amorphous InGaZnO<sub>4</sub> (a-InGaZnO<sub>4</sub>), O atom (bonded to 1 In, 1 Ga and 2 Zn; 2.61 Å from the defect) at an O vacancy holding one H (charge -1; as H on metal; the missing O was bonded to 1 In, 2 Ga and 1 Zn; nearest metals Ga at 2.0 Å, Zn at 2.0 Å, Ga at 2.2 Å, In at 2.4 Å and Zn at 3.3 Å) | LAK on r2SCAN geometries (remark: such values missed their lab check; a learned potential made the glass; it may ionize in a larger cell; metals trap two of the electrons, and in HSE06 such forms are almost never as stable as charge +1) | ¹⁷O NMR quadrupolar coupling parameter C_Q: 3.56 MHz